Computed values

Within MACE-MPA-0 (machine-learned potential), SrRuAgP (P4/nmm) (remark: without LO-TO splitting) is found to have a highest zone-center phonon of 316 cm⁻¹.

The (110) surface of monoclinic calcium gallium silicide (Ca8Ga2Si) (No. 12) (9.9 Å slab) was studied in WC, where its density of states within about 0.2 eV of the Fermi level equals 0.740 states/eV per atom.

Within HISS, W substituting for Ti in Ti2GaN (P63/mmc) (1 in 16) is found to have a density of states within about 0.4 eV of the Fermi level of 0.298 states/eV per atom.

A neutral S antisite on the Ta site (S(Ta)) (site 1 of 2) in orthorhombic tantalum molybdenum vanadium sulfide (Ta2MoVS8) (No. 25) (24-atom simulation cell) was studied in rVV10, where its density of states within about 0.4 eV of the Fermi level equals 0.429 states/eV per atom, its spin polarisation near the Fermi level equals -15.20 %, its net spin moment of the cell equals 3.129 μB and its largest spin moment on one atom equals 1.045 μB.